Within PBEsol, cubic germanium (Ge) (#227) (in uniaxial strain normal to (111), lateral lattice held) (remark: not checked against measurements) is found to have an ideal strength under uniaxial strain (first maximum of the true stress) of 13.6 GPa and a critical engineering strain εc at peak tensile stress of 18 %.
Within PBEsol, cubic gallium arsenide (GaAs) (#216) (in uniaxial strain normal to (111), lateral lattice held) (remark: not checked against measurements; in r2SCAN an instability sets in before the peak) is found to have an ideal strength under uniaxial strain (first maximum of the true stress) of 12.5 GPa and a critical engineering strain εc at peak tensile stress of 15 %.
Within HSE06 on r²SCAN geometries, rhombohedral alumina (Al2O3) (#167) (corundum-type structure, in uniaxial strain normal to (11-20), lateral lattice held) (remark: not checked against measurements; in r2SCAN an instability sets in before the peak) is found to have an ideal uniaxial strength at zero transverse strain (estimated at the strain where the r2SCAN stress peaks) of 41.8 GPa.
Within PBEsol, hexagonal gallium nitride (GaN) (#186) (wurtzite structure, in uniaxial strain normal to (10-10), lateral lattice held) (remark: not checked against measurements) is found to have an ideal strength under uniaxial strain (first maximum of the true stress) of 35.9 GPa and a critical engineering strain εc at peak tensile stress of 16.4 %.
Within RPBE, tetragonal molybdenum disilicide (MoSi2) (#139) (C11b structure, in uniaxial strain normal to (100), lateral lattice held) (remark: not checked against measurements; in r2SCAN an instability sets in before the peak) is found to have an ideal strength under uniaxial strain (first maximum of the true stress) of 39.1 GPa and a critical engineering strain εc at peak tensile stress of 21 %.
cubic tungsten (W) (#229) (in uniaxial strain normal to (100), lateral lattice held) was studied in RPBE (remark: not checked against measurements; in r2SCAN an instability sets in before the peak), where its ideal strength under uniaxial strain (first maximum of the true stress) equals 49.8 GPa and its critical engineering strain εc at peak tensile stress equals 30 %.
cubic copper (Cu) (#225) (in uniaxial strain normal to (110), lateral lattice held) was studied in r2SCAN (remark: not checked against measurements; in r2SCAN an instability sets in before the peak), where its ideal strength under uniaxial strain (first maximum of the true stress) equals 22.5 GPa, its critical engineering strain εc at peak tensile stress equals 39 % and its theoretical strength as a fraction of the constrained modulus equals 0.085.
cubic iridium (Ir) (#225) (in uniaxial strain normal to (100), lateral lattice held) was studied in r2SCAN (remark: not checked against measurements; in r2SCAN an instability sets in before the peak), where its ideal strength under uniaxial strain (first maximum of the true stress) equals 59.4 GPa, its critical engineering strain εc at peak tensile stress equals 21 % and its theoretical strength as a fraction of the constrained modulus equals 0.094.